According to DFT (r2SCAN), a neutral Au vacancy in Ta2Ir2Au [P4/mbm] (30-atom cell) has an average outward displacement of the defect's nearest neighbors of -0.015 Å and a displacement d_max of the most displaced host atom of 0.113 Å.
According to DFT-PBEsol, the (100) surface of InGaSSe [Pmn21] (5.8 Å film) has an electron affinity (EA) of 4.91 eV.
At the hybrid DFT (HSE06) level, a substitutional chromium impurity at the tantalum site (Cr_Ta) in Ba₂LaTaO₆ [R3̄] (1 of 4 replaced) (remark: doubtful) shows a computed largest energy gap near the Fermi level of 1.991 eV.
At the hybrid DFT (HSE06) level, a neutral yttrium vacancy (V_Y) in YHf₂Rh₃ [P4/mmm] (supercell size: 24 atoms) shows a density of states N(E) averaged over approximately EF ± 0.4 eV of 0.478 states/eV per atom.
According to DFT (LDA), a substitutional palladium impurity at the titanium site (Pd_Ti) in β-Ti₃Au (1 of 24 replaced) (remark: doubtful: it includes the strain energy of another functional's geometry) has a substitution energy E_sub of -0.37 eV.
At the AM05 level, the (010) surface of AgZnGaTe3 [Cm] (4.3 Å film) (remark: doubtful: it includes the strain energy of another functional's geometry) shows a γ_surf of 0.24 J/m^2.
According to rVV10, an atomically thin sheet of HfPt₂S₆ [R3̄] (2-layer slab) has an ionization potential of 6.24 eV.
According to r2SCAN+SOC, Ba substituting for Sr (20-fold site) in Sr3Pd7In2 [R-3m] (1 in 12) has a density of states N(E) averaged over approximately EF ± 0.4 eV of 0.415 states/eV per atom.
According to HISS, a slab model of the (110) surface of Au₈Sb (approximately 13 Å thick, with Pd on the outermost Au sites) has a density of states N(E) averaged over approximately EF ± 0.2 eV of 0.242 states/eV per atom.
At the PET-OMAD-S (machine-learned potential) level, Pt12SnPb3 [Im-3m] shows a Hill shear modulus of 48.28 GPa, a polycrystalline Young's modulus (Hill) of 133.4 GPa, a maximum zone-centre phonon frequency ω_max of the modelled cell of 160.7 cm⁻¹, a formation energy referenced to the Pm3̄m phases of Pt₃Sn and Pt₃Pb of 0.427 meV/atom, a polycrystalline Poisson's ratio ν (Hill average) of 0.382 and a vL (polycrystal) of 3.623 km/s.
At the hybrid DFT (HSE06) level, a neutral Cu interstitial in Sc2Te3 [P-1] (30-atom cell) shows a computed largest energy gap near the Fermi level of 0.852 eV and a computed E_LUMO − E_HOMO of 0.000 eV.
At the DFT (r2SCAN) level, Hf2GaC [P63/mmc] shows a density of states N(E) averaged over approximately EF ± 0.2 eV of 0.271 states/eV per atom.
According to SevenNet-0 (machine-learned potential), a substitutional arsenic impurity at the germanium site (As_Ge) (10-fold site) in ordered Hf₀.₂₅Ti₀.₇₅Ge₀.₅Si₁.₅ [C2] (1 of 6 replaced) has a substitution energy E_sub of -0.32 eV.
According to PET-OMat-S (machine-learned potential), CrRu₂ [P6₃/mmc] has a bulk elastic modulus of 271 GPa.
At the hybrid DFT (HSE06) level, the (100) surface of Tl2ZnF4 [I4/mmm] (4.1 Å film) shows a computed minimum direct band gap of 5.773 eV.
According to rVV10, Ti substituting for Sc in ScBiSe3 [R3m] (14.3% Ti) has a total spin magnetic moment of the cell of 1 μB and a max. atomic spin moment ms of 0.770 μB.
At the SOGGA level, a substitutional rhenium impurity at the manganese site (Re_Mn) in ZrMnIr [C2/m] (1 of 12 replaced) shows a density of states N(E) averaged over approximately EF ± 0.4 eV of 0.917 states/eV per atom, a spin polarisation of the electronic states near the Fermi level of -0.59 %, a total spin magnetic moment of the cell of 1.278 μB and a max. atomic spin moment ms of 2.299 μB.
At the N12-SX level, the Cs₂MgCl₄(001) surface [I4/mmm] (film thickness 8.4 Å) shows a computed minimum direct band gap of 5.666 eV.
At the DFT (r2SCAN) level, the Co₃Ni(111) surface [Pm3̄m] (film thickness 8.0 Å) shows a computed band-gap energy of 0.00 eV.
At the r2SCAN0 level, Pb₃SnS₄ [Pm] shows a computed largest energy gap near the Fermi level of 1.255 eV and a computed E_LUMO − E_HOMO of 1.255 eV.
According to SOGGA, a substitutional phosphorus impurity at the nitrogen site (P_N) in Ti₃FeN [Cmcm] (1 of 6 replaced) has a density of states N(E) averaged over approximately EF ± 0.4 eV of 0.743 states/eV per atom.
At the MACE-MPA-0 (machine-learned potential) level, Bi substituting for Sb in Ga4GeSb2Se [I-42m] (1 in 10) shows a substitution energy E_sub of 0.42 eV.
According to DFT (r2SCAN), MgBeSn₂As₄ [I4̄] has a unit-cell parameter a of 5.815 Å and a lattice constant c of 11.75 Å.
At the DFT-PBEsol level, MoP [Pnma] shows a density of states N(E) averaged over approximately EF ± 0.4 eV of 0.567 states/eV per atom, a Hill shear modulus of 125.5 GPa, a polycrystalline Young's modulus (Hill) of 316.8 GPa, a polycrystalline Poisson's ratio ν (Hill average) of 0.262, a vL (polycrystal) of 7.233 km/s and a transverse wave speed cT in a polycrystalline solid of 4.106 km/s.